First-principles data

Task: estimate the WC result for Ca2HgSn in Fm-3m.
Answer: volume 26.6 Å³/atom

Task: estimate the HSE06+D3(BJ) result for C32H34N2O2Se2 in P-1, #2 (remark: doubtful: it includes the strain energy of another functional's geometry).
Answer: formation energy per atom -0.11 eV/atom

Task: estimate the HSE06 result for LiVPtCd in F-43m, #216.
Answer: theoretical density 10.21 g/cm3, average nearest-neighbor distance 2.682 Å, a-axis length 6.194 Å and mean Cd-site bond distance (CN = 8) 2.682 Å

Q: What does PET-OMat-S (machine-learned potential) give for CoGe2 in P42/mnm, #136 ((001) plane strained biaxially by +1%)?
A: The volume is 17.2 Å³/atom.

Q: What does r2SCAN+SOC give for CaPt2Au4 in I4/mmm (+1.2% uniaxial strain along [110])?
A: The density of states within about 0.2 eV of the Fermi energy is 0.415 states/eV per atom.

Task: estimate the GGA-PBEsol result for InAl2C in P63/mmc (at 4 GPa).
Answer: volume 14.2 Å³/atom

Q: What does HSE06@PBE give for SnGe2SeTe2 in Cm (-0.75% uniaxial strain along [010])?
A: The computed bandgap energy is 0.54 eV.

Task: estimate the GGA-PBEsol result for MnRu2Li in Fm-3m, #225 (remark: not the ground state).
Answer: volume 11.8 Å³/atom

Task: estimate the LDA result for tetragonal CrB (under an applied pressure of 15 GPa).
Answer: density of states within about 0.2 eV of the Fermi energy 0.499 states/eV per atom

Task: estimate the GGA-PBEsol result for NbCo8 in I4/mmm (on the lattice of MnCo8).
Answer: density of states within about 0.2 eV of the Fermi energy 1.090 states/eV per atom, DOS spin polarization near EF -61.30 % and max. atomic spin moment ms 1.405 μ_B

Q: What does BLYP give for NbPtCu4 in F-43m, #216 (remark: doubtful: it includes the strain energy of another functional's geometry)?
A: The formation energy per atom is -0.07 eV/atom.

Task: estimate the HSE06 result for MnNbO3 in R-3c, #167 (magnetic moments reversed on every other (0001) plane).
Answer: total magnetic moment per atom 0.00 Bohr magnetons per atom

Task: estimate the HSE06+SOC result for CaYPTe in R3m, #160.
Answer: computed smallest direct gap 2.097 eV

Task: estimate the r²SCAN result for Ba4CoCuSi6 in Fmm2 (remark: without LO-TO splitting).
Answer: maximum zone-center phonon frequency (no LO-TO splitting) 371 cm^-1

Task: estimate the GAM result for Cs2CuAuCl6 in I4/mmm, #139.
Answer: effective mass of electrons 0.54 m0

Q: What does PET-OMAD-S (machine-learned potential) give for Ti5In11 in P4mm, #99?
A: The K0 is 86 GPa.

Task: estimate the LDA result for LaCoGe in P4/nmm, #129 (fixed LaCoSi cell).
Answer: total magnetic moment per atom 0.00 Bohr magnetons per atom

Task: estimate the GLLB-SC result for ordered Ga0.5Al0.5N in Cm, #8.
Answer: harmonic mean of the directional hole effective masses 0.602 m0

Q: What does r2SCAN+D3(BJ) give for HBr3 in P21/m?
A: The formation energy per atom is -0.30 eV/atom.

Q: What does optPBE-vdW give for Np2Rh2Sn in P4/mbm, #127?
A: The formation energy per atom is -0.41 eV/atom.

Q: What does SevenNet-0 (machine-learned potential) give for BaMgAsO4F in C2/c?
A: The volume is 14.8 Å³/atom.

Task: estimate the HSE06 result for RbRaF6 in P-3 (remark: doubtful: it includes the strain energy of another functional's geometry).
Answer: formation energy per atom -1.88 eV/atom

Q: What does sX-LDA give for Cd3Hg3S2Te4 in P3m1?
A: The computed bandgap energy is 0.00 eV.

Task: estimate the r²SCAN result for ordered Na0.8Li0.2I in R-3m, #166 ((11-20) plane strained biaxially by -1%).
Answer: volume 31.8 Å³/atom